Calculated properties

1. tetragonal Cd3SnSe4 [I-42m, No. 121], +2% uniaxial strain along [100], other dimensions held: mBEEF strain energy 1.275 meV per atom, uniaxial stress (tension positive) 1.022 GPa
2. tetragonal Fe2Ni3Ag [P4/mmm, No. 123]: DFT (r2SCAN) (remark: doubtful: it relaxed to a cell whose proportions differ from the given one's by over 8%; without LO-TO splitting) highest phonon wavenumber at q = 0 (without LO–TO splitting) 269 1/cm
3. tetragonal Hf2NbAl [P4/mmm, No. 123], on the lattice of Hf2ZrAl: SCAN N(E) within ~0.2 eV of E_F 0.856 states/eV per atom, average v_F 3.613 10⁵ m/s
4. rhombohedral Zn8S6SeTe [R3m, No. 160]: DFT (PBEsol) (remark: doubtful) lattice thermal conductivity parallel to c (300 K) 7.623 W m-1 K-1